Simulation summary

When the band of the antisymmetric C-H stretch of CH3 bonded to O (4 modes per cell) at the reacting site after the step O-H* + SiPh(OMe)3 → O-SiPh(OMe)2* + MeOH on α-cristobalite SiO2(101) slab bearing 4.9 single silanols (≡Si-OH) per square nanometer of surface (supercell cross-section 1.6 nm²) is calculated with PBEsol (remark: such values missed their lab check in r2SCAN+rVV10; the product may have lower forms), the intensity-weighted harmonic frequency ΣI_iω_i/ΣI_i is 3033 1/cm.

When the band of the symmetric Si-Cl stretch of Cl bonded to Si (one mode per cell) at the reacting site after the step SiH2Cl2(g) → SiHCl2* + H* (at two bonded surface atoms (bare Ge and bare Ge)) on otherwise hydrogen-terminated Si(110) surface (supercell cross-section 1.3 nm²) is calculated with rev-vdW-DF2 (remark: the product may have lower forms), the harmonic vibrational frequency is 494 1/cm.

We ran rev-vdW-DF2 on the band of the bend of OH bonded to Hf (one mode per cell) at the reacting site before the step O-H* + WF6 → O-WF5* + HF on hydroxylated (-111) face of monoclinic-phase HfO2 with singly coordinated OH at 2.3 nm⁻² and bridging OH at 2.3 nm⁻² (supercell cross-section 1.3 nm²) (remark: such values missed their lab check in r2SCAN+rVV10) and found that its harmonic vibrational frequency is 682 1/cm.

We ran RPBE at r2SCAN's lattice on B at an interstitial site in zinc blende Si0.5Ge0.5 (an ordered alloy, charge -1, Cs symmetry, local vibrational mode: the highest of 5 found about its light atoms) (remark: the defect has a further local mode, which wasn't calculated; may depend on the cell's size and k-points) and found that its harmonic frequency is 657 1/cm.

When the band of the twist of NH2 bonded to two Si (one mode per cell) at the reacting site after the step N-MoCl4* + NH3 → N-MoCl3(NH2)* + HCl (earlier: MoCl5 binds at N-H and loses Cl as HCl; one surface proton had also moved) on β-Si3N4(0001) with 6.0 NH2 and 6.0 NH per nm² (1.5 nm² cell) is calculated with r2SCAN+rVV10 (remark: such values missed their lab check in r2SCAN+rVV10; the product may have lower forms), the harmonic vibrational frequency is 1152 1/cm and the harmonic frequency with H replaced by D is 813 1/cm.

We ran HSE06 at r2SCAN's lattice on interstitial B in 4H-SiC (space group P63mc) (4H polytype, charge +3, C3v symmetry, local vibrational mode: the 2nd highest of 2, 2-fold degenerate, in a phonon gap) (remark: its lab check passed, but had no case like this) and found that its harmonic frequency is 658 1/cm.

We ran PBEsol at r2SCAN's lattice on H at an interstitial site adjacent to Zn replacing Ga in wurtzite GaN (charge 0, C3v symmetry, local vibrational mode: the highest of 3, mainly a stretch of N-H) and found that its harmonic frequency is 3388 1/cm.

When the band of the O-H stretch of hydrogen-bonded OH bonded to two Al (the 2nd highest in wavenumber of 3 such; one mode per cell) at the reacting site after the step O-H* + SiMe3Cl → O-SiMe3* + HCl on hydroxylated α-Al2O3(0001), with 15.3 bridging OH per nm² (1.4 nm² cell) is calculated with rev-vdW-DF2 (remark: such values missed their lab check in r2SCAN+rVV10; the product may have lower forms), the harmonic vibrational frequency is 3617 1/cm.

When the band of the C-H stretch of CH3 bonded to Al and Si (one mode per cell) at the reacting site after the step SiMe3(NMe2) → SiMe3* + NMe2* on bare AlN(10-10) (supercell cross-section 0.9 nm²) is calculated with PBEsol (remark: the product may have lower forms), the harmonic vibrational frequency is 2989 1/cm.

We ran ωB97X-D3(BJ) on gaseous CrS3⁺ (doublet, rearranged, cation of: chromium trisulfide) and found that its harmonic frequency 1 of 6 (lowest to highest) is 60 1/cm, its harmonic frequency 2 of 6 (lowest to highest) is 106 1/cm, its harmonic frequency 3 of 6 (lowest to highest) is 295 1/cm, its harmonic frequency 4 of 6 (lowest to highest) is 337 1/cm, its harmonic frequency 5 of 6 (lowest to highest) is 422 1/cm and its harmonic frequency 6 of 6 (lowest to highest) is 677 1/cm.

We ran HSE06 at r2SCAN's lattice on H at an interstitial site adjacent to Be replacing Ga in beta-Ga2O3 (charge +1, at a 4-fold site of Ga, C1 symmetry, local vibrational mode: the highest of 3, mainly a stretch of O-H) and found that its harmonic frequency is 3720 1/cm.

We ran PBEsol on the band of the Hf-O stretch of O bonded to Hf and three In (mixed with the skeletal bend at In bonded to six O; one mode per cell) at the reacting site after the step O-H* + HfCl4 → O-HfCl3* + HCl on hydroxylated bixbyite In2O3(111) surface with 3.4 bridging OH/nm² (supercell cross-section 1.8 nm²) (remark: such values missed their lab check in r2SCAN+rVV10; the product may have lower forms) and found that its harmonic vibrational frequency is 673 1/cm.